DFT results

an O vacancy with added Cl near the interface of SiO2 on Si(001) (model 2), 0.8 Å into the Si from interface 1 / TASK (remark: one site in one model; the passivant doesn't stay bonded at the defect; the same calculation in HSE06 missed its lab check) / E(+1/-1) − EV, with EV of Si 0.49 eV